First-principles data

| crystal | symmetry | case | method | remark | result |
|---|---|---|---|---|---|
| CoCu3 | P-6m2 | (11-20) surface, 5.0 Å film | PBEsol+DMFT | - | largest persistent d-electron local moment in the paramagnet 1.542 Bohr magnetons; highest instantaneous on-site magnetic moment of the d electrons 1.823 Bohr magnetons; m*/m$_{band}$ 4.727 |
| SrCoZnP | P4/nmm | (1 0 1) facet, 3.5 Å thick layer | PBEsol+DMFT | - | largest persistent d-electron local moment in the paramagnet 0.275 Bohr magnetons; highest instantaneous on-site magnetic moment of the d electrons 1.348 Bohr magnetons; m*/m$_{band}$ 1.220 |
| CrTi3C3N | Cm | - | PBEsol+DMFT | - | largest persistent d-electron local moment in the paramagnet 1.989 Bohr magnetons; highest instantaneous on-site magnetic moment of the d electrons 2.569 Bohr magnetons |
| MgNiO$_3$ | Pnma | (0 0 1) facet, 4.9 Å thick layer | PBEsol+DMFT | - | largest persistent d-electron local moment in the paramagnet 0.000 Bohr magnetons; highest instantaneous on-site magnetic moment of the d electrons 1.257 Bohr magnetons |
| NbWS2Se2 | C2/m | sheet, 2 layers | PBEsol+DMFT | - | largest persistent d-electron local moment in the paramagnet 0.142 Bohr magnetons; highest instantaneous on-site magnetic moment of the d electrons 1.691 Bohr magnetons; m*/m$_{band}$ 1.063 |
| ScRhAu$_2$ | I$\bar{4}$m2 | (1 0 0) facet, 8.1 Å thick layer | PBEsol+DMFT | - | largest persistent d-electron local moment in the paramagnet 0.073 Bohr magnetons; highest instantaneous on-site magnetic moment of the d electrons 1.149 Bohr magnetons; m*/m$_{band}$ 1.061 |
| Mn$_6$ZnGeN$_2$ | P4/mmm | $\mathrm{Mg_{Zn}}$, on 1 of 4 sublattice sites | PBEsol+DMFT | - | largest persistent d-electron local moment in the paramagnet 3.173 Bohr magnetons; highest instantaneous on-site magnetic moment of the d electrons 3.414 Bohr magnetons |
| DyCo2Ge2 | I4/mmm | - | PBEsol+DMFT | - | largest persistent d-electron local moment in the paramagnet 0.200 Bohr magnetons; highest instantaneous on-site magnetic moment of the d electrons 1.409 Bohr magnetons; m*/m$_{band}$ 1.326 |
| Zr2TiC2 | C2/m | (010) surface, 7.0 Å film | PBEsol+DMFT | - | largest persistent d-electron local moment in the paramagnet 0.098 Bohr magnetons; highest instantaneous on-site magnetic moment of the d electrons 1.550 Bohr magnetons; m*/m$_{band}$ 1.047 |
| Mn$_2$SnS$_4$ | Cmmm | - | PBEsol+DMFT | - | largest persistent d-electron local moment in the paramagnet 4.783 Bohr magnetons; highest instantaneous on-site magnetic moment of the d electrons 4.806 Bohr magnetons |
| CuGeO$_3$ | C2/m | - | PBEsol+DMFT | not the ground state | largest persistent d-electron local moment in the paramagnet 0.872 Bohr magnetons; highest instantaneous on-site magnetic moment of the d electrons 0.947 Bohr magnetons |
| Ti$_2$Pd$_2$Ag | - | film, in (100) orientation,, film thickness ~15 Å, plane indexed on the ordered lattice | PBEsol+DMFT | - | largest persistent d-electron local moment in the paramagnet 0.753 Bohr magnetons; highest instantaneous on-site magnetic moment of the d electrons 1.805 Bohr magnetons; m*/m$_{band}$ 1.370 |
| Mn₂AuN | R3̄m, rhombohedral | neutral missing Au atom (v_Au), 28 atoms/cell | PBEsol+DMFT | - | largest persistent d-electron local moment in the paramagnet 4.048 Bohr magnetons; highest instantaneous on-site magnetic moment of the d electrons 4.153 Bohr magnetons |
| NiSeS | P2$_1$3 | (0 0 1) facet, 8.5 Å thick layer | PBEsol+DMFT | - | largest persistent d-electron local moment in the paramagnet 0.482 Bohr magnetons; highest instantaneous on-site magnetic moment of the d electrons 1.110 Bohr magnetons; m*/m$_{band}$ 1.718 |
| L12 FePd3 | Pm-3m | Cd substituting for Fe, 1 in 8 | PBEsol+DMFT | - | largest persistent d-electron local moment in the paramagnet 3.037 Bohr magnetons; highest instantaneous on-site magnetic moment of the d electrons 3.143 Bohr magnetons |
| TiCuAu$_8$ | C2/m | - | PBEsol+DMFT | - | largest persistent d-electron local moment in the paramagnet 0.296 Bohr magnetons; highest instantaneous on-site magnetic moment of the d electrons 1.677 Bohr magnetons; m*/m$_{band}$ 1.147 |
| NbFeS$_5$ | P2$_1$/m | ultrathin sheet, 2L | PBEsol+DMFT | - | largest persistent d-electron local moment in the paramagnet 1.174 Bohr magnetons; highest instantaneous on-site magnetic moment of the d electrons 1.953 Bohr magnetons; m*/m$_{band}$ 2.252 |
| cubic perovskite BaNbO3 | Pm-3m | Sb substituting for Nb, 1 in 8 | PBEsol+DMFT | - | largest persistent d-electron local moment in the paramagnet 0.381 Bohr magnetons; highest instantaneous on-site magnetic moment of the d electrons 1.504 Bohr magnetons |
| Sr2FeMoO6 | I4/m | - | PBEsol+DMFT | - | largest persistent d-electron local moment in the paramagnet 4.693 Bohr magnetons; highest instantaneous on-site magnetic moment of the d electrons 4.724 Bohr magnetons |
| (100)-oriented TbNi₂Ge₂ surface | I4/mmm, tetragonal | 4.0 Å thick layer | PBEsol+DMFT | - | largest persistent d-electron local moment in the paramagnet 0.054 Bohr magnetons; highest instantaneous on-site magnetic moment of the d electrons 0.988 Bohr magnetons; m*/m$_{band}$ 1.124 |
| Mn$_2$ZrWO$_8$ | Cmmm | (0 1 0) facet, 10.5 Å thick layer | PBEsol+DMFT | not the ground state | largest persistent d-electron local moment in the paramagnet 3.914 Bohr magnetons; highest instantaneous on-site magnetic moment of the d electrons 3.991 Bohr magnetons |
| TiS$_2$ | I4$_1$/amd | $\mathrm{Sc_{Ti}}$, on 1 of 8 sublattice sites | PBEsol+DMFT | - | largest persistent d-electron local moment in the paramagnet 0.000 Bohr magnetons; highest instantaneous on-site magnetic moment of the d electrons 1.446 Bohr magnetons |
| NiAgCu$_2$ | I4/mmm | (1 0 0) facet, 5.6 Å thick layer | PBEsol+DMFT | - | largest persistent d-electron local moment in the paramagnet 0.663 Bohr magnetons; highest instantaneous on-site magnetic moment of the d electrons 1.004 Bohr magnetons; m*/m$_{band}$ 3.140 |
| W$_3$VS$_4$Te$_4$ | P3m1 | $\mathrm{Se_{Te}}$ (site 2 of 4), on 1 of 16 sublattice sites | PBEsol+DMFT | - | largest persistent d-electron local moment in the paramagnet 0.775 Bohr magnetons; highest instantaneous on-site magnetic moment of the d electrons 2.015 Bohr magnetons |
| CoPt$_5$ | Amm2 | - | PBEsol+DMFT | - | largest persistent d-electron local moment in the paramagnet 1.753 Bohr magnetons; highest instantaneous on-site magnetic moment of the d electrons 1.977 Bohr magnetons |
| LuMnRuSi$_2$ | I$\bar{4}$m2 | - | PBEsol+DMFT | - | largest persistent d-electron local moment in the paramagnet 2.547 Bohr magnetons; highest instantaneous on-site magnetic moment of the d electrons 2.937 Bohr magnetons |
| NbNi$_3$Se$_4$ | P$\bar{4}$3m | $\mathrm{Cu_{Ni}}$, on 1 of 12 sublattice sites | PBEsol+DMFT | - | largest persistent d-electron local moment in the paramagnet 0.437 Bohr magnetons; highest instantaneous on-site magnetic moment of the d electrons 1.660 Bohr magnetons |
| NiIn$_2$Te$_4$ | I$\bar{4}$ | - | PBEsol+DMFT | - | largest persistent d-electron local moment in the paramagnet 0.485 Bohr magnetons; highest instantaneous on-site magnetic moment of the d electrons 1.049 Bohr magnetons |
| MnAu$_4$Al$_2$ | I4/mmm | $\mathrm{Cu_{Mn}}$, on 1 of 4 sublattice sites | PBEsol+DMFT | - | largest persistent d-electron local moment in the paramagnet 3.452 Bohr magnetons; highest instantaneous on-site magnetic moment of the d electrons 3.604 Bohr magnetons |
| Ni8Ga2Sb | C2/m | (001) surface, 5.5 Å film | PBEsol+DMFT | - | largest persistent d-electron local moment in the paramagnet 0.378 Bohr magnetons; highest instantaneous on-site magnetic moment of the d electrons 1.007 Bohr magnetons; m*/m$_{band}$ 1.895 |
| NbMn4In | F-43m | - | PBEsol+DMFT | - | largest persistent d-electron local moment in the paramagnet 0.947 Bohr magnetons; highest instantaneous on-site magnetic moment of the d electrons 2.215 Bohr magnetons |
| Rh$_3$Co | P6$_3$/mmc | $\mathrm{V_{Co}}^{0}$, supercell size: 24 atoms | PBEsol+DMFT | - | largest persistent d-electron local moment in the paramagnet 1.151 Bohr magnetons; highest instantaneous on-site magnetic moment of the d electrons 1.801 Bohr magnetons |